Calculated properties

An In atom (neighbours O at 2.11, 2.12, 2.12, 2.17 and 2.21 Å; nearest metal Zn at 3.13 Å; 4.8 Å from the defect) at an O vacancy (charge +1; the missing O was bonded to 1 In, 1 Ga and 2 Zn; nearest metals Ga at 1.9 Å, In at 2.2 Å, Zn at 2.4 Å, Zn at 2.6 Å and Ga at 3.4 Å) in amorphous InGaZnO4 (cooled at 270 K/ps) was studied in HSE06 on r2SCAN geometries (remark: a learned potential made the glass; this form is never the stable one in HSE06), where its s-projected atomic spin population (PAW sphere) equals 0.002 electrons, its α minus β p-electron population in the atom's PAW sphere equals 0.001 electrons and its d-projected spin population within the atomic PAW sphere equals 0.001 electrons.

Within LAK on r2SCAN geometries, heavily aluminum-doped ZnO (P63mc, 6.25% of the zinc replaced, 2.6×10²¹ dopant atoms/cm³) (periodic array of neutral dopants, at the undoped r2SCAN lattice, no spin-orbit coupling) (remark: the same calculation in HSE06 missed its lab check) is found to have a theoretical doping-induced band gap change between the host-like band edges of -0.066 eV.

Within HSE06 on r2SCAN geometries, an O atom (bonded to 1 In, 1 Ga and 1 Zn; 3.11 Å from the defect) at interstitial H (charge -1; as H on metal; nearest metals In at 1.8 Å, In at 2.3 Å, Zn at 2.4 Å, Zn at 3.0 Å and Zn at 3.1 Å) in a-InGaZnO (In:Ga:Zn = 2:1:1) (remark: such values missed their lab check; a learned potential made the glass; usually not the lowest form at this charge) is found to have a C_Q (e²qQ/h) of ¹⁷O of 4.93 MHz.

the gas-phase insertion reaction of SiH$_2$ with AlH(CH$_3$)$_2$ giving Al(SiH$_3$)(CH$_3$)$_2$ was studied in CCSD(T)//ωB97X-D3(BJ), where its enthalpy of reaction at 298 K equals -227.2 kJ mol⁻¹.

the gas-phase reaction Zr(OtBu)4 → Zr(OtBu)3 + OtBu was studied in a collision-limit estimate on r2SCAN-D4//PBE0-D3(BJ) (remark: not checked against measurements), where its log10 k$_∞$ (s⁻¹), upper bound, 200 °C equals -31.0, its log10 k$_∞$ (s⁻¹), upper bound, 300 °C equals -22.1 and its log10 k$_∞$ (s⁻¹), upper bound, 400 °C equals -15.9.

Within r2SCAN+rVV10, layered perovskite Sr$_3$Ti$_2$O$_7$ (Ruddlesden-Popper type) with Ba occupying 4 of the Sr sites in every 2 formula units (lowest arrangement found, stress-free, space group Fmm2) (remark: not checked against measurements) is found to have a CN_eff(Sr) of 11.9, a maximum Sr displacement from the ideal position of 0.07 Å, a mean titanium–ligand distance of 1.965 Å, a shortest Ti bond length of 1.920 Å, a CN_eff(Ti) of 5.9 and a maximum Ti displacement from the ideal position of 0.10 Å.

Within r2SCAN+rVV10//rev-vdW-DF2, the Langmuir–Hinshelwood step NH* + O* → OH* + N* on Si-terminated CoSi$_2$(111) (remark: the same calculation in rev-vdW-DF2 missed its lab check) is found to have an activation barrier from reactants adsorbed at infinite separation of 0.72 eV.

Within r2SCAN, substitutional Cu in cubic C (Fd$\bar{3}$m, no. 227) is found to have a nearest-neighbour distance d$_{NN}$ of Cu (neighbour: C), charge -1 of 1.75 Å and an off-center distance of the Cu dopant, charge state -1 of 0.08 Å.

Within r2SCAN with spin–orbit coupling, tetragonal LaIrIn$_5$ (P4/mmm, no. 123) (r2SCAN structure) is found to have an areal ballistic conductance for transport normal to the (001) plane of 0.305 ×10¹⁵ S/m², an areal ballistic conductance for transport normal to the (100) plane of 0.408 ×10¹⁵ S/m², an areal ballistic conductance for transport normal to the (110) plane of 0.444 ×10¹⁵ S/m², an areal ballistic conductance for transport normal to the (101) plane of 0.395 ×10¹⁵ S/m² and an areal ballistic conductance for transport normal to the (111) plane of 0.427 ×10¹⁵ S/m².

Within rev-vdW-DF2 with HSE06 band edges, a Sr-for-Ta substitution in B-Ta$_2$O$_5$ (C2/c, no. 15) (with the pure elements as reservoirs) (remark: not converged with the cell's size; not checked against measurements) is found to have an energy of defect formation with the Fermi level at the gap centre of 5.02 eV and an equilibrium charge state for a mid-gap Fermi level of -3 e.

Within RPBE//r2SCAN+rVV10, the etch reaction NiCl2(s) + C2H6(g) → NiCl(C2H5)(g) + HCl(g) of crystalline NiCl$_2$ (R-3m) (remark: only r2SCAN+rVV10 has a lab check's verdict; another spin state is close in energy) is found to have an overall reaction energy per removed atom of 2.25 eV.

The reaction Si-H* + SiH3(NiPr2) → Si-SiH3* + HNiPr2 (ligand exchange on a hydrogen-ended surface) on Si(100)-(2×1):H, one H per surface dimer atom (1.18 nm² cell) was studied in transition-state theory on rev-vdW-DF2//r2SCAN+rVV10 (remark: not checked against measurements), where its log10 of the rate constant in s⁻¹ from the adsorbed state at 100 °C equals -1.7, its log10 of the rate constant in s⁻¹ from the adsorbed state at 200 °C equals 1.2, its log10 of the rate constant in s⁻¹ from the adsorbed state at 300 °C equals 3.1 and its log10 of the rate constant in s⁻¹ from the adsorbed state at 400 °C equals 4.5.

Within DD-PBE0 on HSE06 geometries, a defect pair of a vacant O site and H in an interstitial position in α-quartz GeO$_2$ (charge 0, spin 1/2, about C1 symmetry, nucleus: Ge with 3 O at 1.78 to 2.17 Å, 2.78 Å from the atom with the most spin) (remark: this charge is never the stable one; the isotropic part lacks core polarization) is found to have a ⁷³Ge Fermi contact hyperfine interaction of -641 MHz and a ⁷³Ge axial hyperfine parameter b (defined by A∥ = a + 2b) of -2.89 MHz.

the gas-phase dissociative ionization e⁻ + Si(vinyl)F → Si(vinyl)⁺ + F + 2 e⁻ was studied in r2SCAN-D4//ωB97X-D3(BJ) (remark: not checked against measurements), where its thermodynamic energy threshold E$_{thr}$ at 0 K equals 13.07 eV.

ZrCl$_4$ bound to hydroxylated bixbyite-phase Y$_2$O$_3$(111), areal density of bridging OH 3.1/nm² (coverage 0.52 per nm², reacted: split into ZrCl3 (on O and Y) and Cl (on Y), 1 Zr-Cl bond opened) was studied in RPBE-D3//r2SCAN+rVV10 (remark: not checked against measurements; other products may be lower), where its energy change on reactive adsorption of the gas-phase molecule (negative if exothermic) equals -4.27 eV.

a pair of neutral Ge and Os atoms in vacuum (lowest electronic state found, the interaction energy over the bare nuclei's repulsion) was studied in scalar-relativistic r2SCAN (remark: not checked against measurements; lacks spin-orbit coupling, which matters here), where its interatomic screening function at 1.6 Å separation equals 0.000346, its interatomic screening function at 1.8 Å separation equals -2.27e-05 and its interatomic screening function at 2 Å separation equals -0.000195.

Within HISS, substitutional Cu in diamond-cubic Ge (Fd$\bar{3}$m, no. 227) (net spin 2 μB at charge -1 and 1 μB at charge -2) (remark: the spin is unsure) is found to have a generalised configuration coordinate offset ΔQ between the -1 and -2 charge states of 2.33 amu^½ Å and a max. atomic displacement, -1/-2 of 0.09 Å.

Within transition-state theory on r2SCAN+rVV10, the reaction [C4H9O3P]H* + Mo(NtBu)2(NMe2)2 → [C4H9O3P]Mo(NtBu)2(NMe2)* + HNMe2 (Mo(NtBu)2(NMe2)2 = bis(tert-butylimido)bis(dimethylamido)molybdenum) at a full inhibitor layer of butylphosphonic acid (bound by BuPO3H2 + OH* → PC4H10O3* + H2O; 3.4 per nm²), less one molecule per cell, on amorphous SiO$_2$ with 4.1 OH per 100 Å² of surface (1.45 nm² cell, gas at 10 Pa) (remark: not checked against measurements; a chelated product may be lower; one patch of a glass that a learned potential made; the slab has a lower form; with estimated vibrations) is found to have an E$_a$ for desorption of the gaseous product (Arrhenius, 250 °C) of 1.20 eV, a log10 of the prefactor of desorption of the gaseous product in s⁻¹ at 250 °C of 19.6 and a lg(k$_{des}$/s⁻¹) for gaseous product desorption, T = 250 °C of 8.0.

Within PBEsol, Al$_{0.67}$Sc$_{0.33}$N with 12.5% cation-site Ge doping compensated by 4.17% cation-site vacancies in the layered-hexagonal (h-BN-type) phase, layers held planar (stress-free, one quasi-random Al24Sc16Ge6N48 cell) (remark: not checked against measurements) is found to have an E − E$_{wz}$ of 76.9 meV per formula unit.

Within scalar-relativistic r2SCAN, a pair of neutral Na and Ba atoms in vacuum (lowest electronic state found, relative to the separate atoms) (remark: not checked against measurements) is found to have an interaction energy ΔE$_{int}$ at 1.1 Å of 74.81 eV, an interaction energy ΔE$_{int}$ at 1.2 Å of 53.45 eV, an interaction energy ΔE$_{int}$ at 1.3 Å of 38.96 eV, an interaction energy ΔE$_{int}$ at 1.4 Å of 28.62 eV, an interaction energy ΔE$_{int}$ at 1.5 Å of 21.06 eV and an interaction energy ΔE$_{int}$ at 1.6 Å of 15.35 eV.

Within r2SCAN, an extra H atom in amorphous TaN (in one cell, at the most stable site, with nearby atoms Ta 1.88, Ta 2.06, Ta 2.22 Å away) (remark: a learned potential made the glass) is found to have a vibration frequency of the softest of the three hydrogen modes in a static host of 606 cm^-1, a frequency of the second-lowest of the three hydrogen vibrational modes with the host held fixed of 1172 cm^-1 and a H vibrational frequency (frozen host, highest of three modes) of 1563 cm^-1.

Within rev-vdW-DF2, isolated Sb adatom on an unsupported 1T-PtSe$_2$ monolayer (remark: depends on the cell's size; not checked against measurements) is found to have a charge-neutral formation energy relative to the elemental solid of Sb of 1.41 eV.

Within r2SCAN + T-matrix and Boltzmann transport, a Zr-for-Zn substitution in zincite (ZnO) (charge +2, no free-carrier scattering, 1e20 defects/cm³) (remark: this method missed its lab check on dopants that give free carriers; the defect's scattering is probably a little low; the change in the bonds probably reaches beyond the atoms calculated) is found to have a mean defect-induced phonon scattering rate at 1.5 THz of 110 ns⁻¹, a mean defect-induced phonon scattering rate at 2 THz of 32 ns⁻¹, a mean defect-induced phonon scattering rate at 3 THz of 46 ns⁻¹ and a mean defect-induced phonon scattering rate at 4 THz of 36 ns⁻¹.

H2O adsorbed on a full inhibitor layer of bis(dimethylamino)dimethylsilane (bound by SiMe2(NMe2)2 + H* → SiC4H12N* + C2H7N; 2.0 per nm²) on amorphous TiO$_2$ with 4.1 OH per 100 Å² of surface (1.46 nm² cell) was studied in HSE06-D3(BJ)//r2SCAN+rVV10 (remark: r2SCAN+rVV10 missed its lab check on layers' densities and losses; one patch of a glass that a learned potential made), where its molecular adsorption energy (negative if bound) equals -0.66 eV.

Within r2SCAN, a Zn atom (bonded to 4 O; to 5 O without the defect; 2.07 Å from the defect) at an O vacancy holding one H (charge +1; as H on metal; the missing O was bonded to 1 In and 3 Zn; nearest metals Zn at 2.0 Å, Zn at 2.1 Å, Zn at 2.4 Å, In at 2.5 Å and In at 3.0 Å) in a-InGaZnO (In:Ga:Zn = 3:1:1) (remark: not checked against measurements; a learned potential made the glass; without the cell's charged background, about 0.2 eV higher per unit of positive charge; with the core hole its sign may differ) is found to have a Zn 1s binding energy shift in the initial-state approximation, relative to the Zn mean in the pristine film of 0.71 eV and an initial-state Zn 1s core-level binding energy shift relative to the same atom in the defect-free structure of 0.57 eV.

A full inhibitor layer of trimethylamine (bound by NMe3 → NMe3*) on amorphous HfO$_2$ with 6.7 OH per 100 Å² of surface (1.19 nm² cell, 1.7 molecules per nm²) was studied in transition-state theory on optB88-vdW//r2SCAN+rVV10 (remark: r2SCAN+rVV10 missed its lab check on layers' densities and losses; one more molecule would fit; one patch of a glass that a learned potential made; this layer may not form), where its lg(k$_{des}$/s⁻¹), molecular desorption, T = 150 °C equals 9.8, its lg(k$_{des}$/s⁻¹), molecular desorption, T = 250 °C equals 11.2, its lg(k$_{des}$/s⁻¹), molecular desorption, T = 350 °C equals 12.2 and its lg(k$_{des}$/s⁻¹), molecular desorption, T = 450 °C equals 12.8.

Within optB88-vdW//rev-vdW-DF2, CN-precovered Rh(111) (2.0 CN per nm²) with adsorbed RhCl (1.01 nm² cell) (remark: the same calculation in rev-vdW-DF2 missed its lab check on clean surfaces) is found to have a formation energy referenced to solid Rh and gas-phase HCl and H$_2$ of -1.12 eV and a weakening of adsorption relative to the clean surface (positive if weaker) of -1.25 eV.

Within r2SCAN+rVV10, the reaction SiCl2(g) + H* → SiHCl2* (insertion in a surface bond) at a surface Ge atom next to Si on H-covered Si(001)-2×1 (2.36 nm² cell) (remark: not checked against measurements) is found to have a barrier height referenced to the adsorbed state of 0.63 eV, an energy of the transition state above the separated reactants of -0.01 eV, an activation energy of the reverse reaction of 2.16 eV and a maximum uphill energy along the reaction pathway, from any state to any later one of 0.63 eV.

The reaction SiH2I2 → SiHI2* + H* at a full inhibitor layer of aniline (bound by aniline → C6H6N* + ½ H2; 5.4 per nm²), less one molecule per cell, on bare Cu(111) (1.48 nm² cell) was studied in r2SCAN+rVV10 (remark: not checked against measurements; the top may be a constrained point on the way into the layer), where its saddle-point energy relative to the isolated reactants equals 0.07 eV and its change in transition-state energy on inhibition, inhibited minus uninhibited, most favourable site on each surface equals 1.32 eV.

the gas-phase dissociative ionization e⁻ + GaMe2F → GaMe2 + F⁺ + 2 e⁻ was studied in ωB97M-V//ωB97X-D3(BJ) (remark: not checked against measurements), where its thermodynamic energy threshold E$_{thr}$ at 0 K equals 23.24 eV.

Within r2SCAN, the 11 O atoms (those within 4 Å of the defect) at an O vacancy holding one H (charge -1; as H on metal; the missing O was bonded to 2 In and 2 Zn; nearest metals Zn at 2.0 Å, In at 2.1 Å, In at 2.3 Å, Zn at 2.4 Å and Ga at 2.7 Å) in a-InGaZnO (In:Ga:Zn = 2:1:2) (remark: not checked against measurements; a learned potential made the glass; it may ionize in a larger cell; metals trap two of the electrons, and in HSE06 such forms are almost never as stable as charge +1; without the cell's charged background, about 0.2 eV higher per unit of positive charge) is found to have a mean O 1s ΔBE (initial state, same atoms, defective minus defect-free) of 0.03 eV.

the gas-phase electron-impact dissociative ionization FeCl$_2$(CO)$_4$ + e⁻ → CO⁺ + FeCl$_2$(CO)$_3$ + 2e⁻ was studied in B2GP-PLYP-D3(BJ)//ωB97X-D3(BJ) (remark: not checked against measurements; a ground state's spin is unsure), where its thermodynamic energy threshold E$_{thr}$ at 0 K equals 14.84 eV.